Calculated properties

When CaMoAsO6 [P312] is calculated with LAK, the net magnetization is 0.11 μB per atom.

We ran r2SCAN+rVV10 on HfPt2S4Se2 [P-3m1] and found that its m<sub>h</sub>* (harmonic average over directions) is 1.176 mₑ.

When orthorhombic ordered Sc<sub>0.5</sub>In<sub>0.5</sub>N [Pmmn, No. 59] is calculated with PET-OMat-S (machine-learned potential), the lowest optical phonon frequency at Γ (imaginary shown as negative) is 109.0 cm⁻¹.

When GeSi2 [P-3m1] is calculated with SCAN+rVV10, the atomic volume is 20.6 Å³/atom.